Computed values

1. RbBiS2 [R-3m, rhombohedral], neutral S monovacancy: r²SCAN+rVV10 vacancy-induced change in total magnetic moment 0.00 μ_B
2. (10-12) LaNi4B surface [P6/mmm, hexagonal], non-spin-polarized: r²SCAN specific surface energy 1.8 J m-2
3. Ag16Cd7RuSi8O32 [P1, triclinic]: r²SCAN (remark: the magnetic order is undecided) largest local moment 1.24 μ_B, saturation magnetisation μ_0M_s 0.03 T, energetic preference for ferromagnetism over the lowest-lying alternative ordering -1 meV per magnetic atom
4. Hg-1223 (Hg1223): r²SCAN B_0 97 GPa [experiment: Ba2Ca2Cu3HgO8 (Hg-1223, P4/mmm): bulk modulus 92.6 GPa (optimally doped)]
5. Mg6AuIn3 [P21/m, monoclinic]: r²SCAN G-modulus 15 GPa, E 42 GPa
6. RbLuSe2 [R-3m], (10-14) surface: the study of adsorption in HSE06+D4 (starting from r²SCAN+rVV10's structures) energy of adsorption of hydrogen from D4-corrected HSE06 1.67 eV
7. (100) K2CuP surface [Cmcm, orthorhombic], sites: 1: the study of adsorption in the RPA (on RPBE's orbitals and r²SCAN's structures) H adsorption energy (RPA) 0.21 eV
8. Pd4Cu [I4/m, tetragonal]: r²SCAN crystallographic density D_x 11.33 g/cm³, E_coh 4.09 eV atom⁻¹, D(E_F) 0.966 per eV per atom
9. Sc3TaN4 [R-3m, rhombohedral]: r²SCAN G-modulus 167 GPa, E 408 GPa
10. Zn2Al2O5 [R3m]: r²SCAN depth of the hole polaron level 0.87 eV, STH binding energy 0.34 eV
11. Hg2ZnTe3 [Cc, monoclinic], B interstitial defect: r²SCAN+rVV10 E_bind (single B interstitial) -3.09 eV, volume change on inserting one B atom 9.0 Å3, net cell magnetic moment change ΔM for one added B atom 0.00 μ_B
12. ScIn3O6 [Ia-3, cubic]: DD-RSH-CAM with spin-orbit coupling calculated band gap E_g 4.6 eV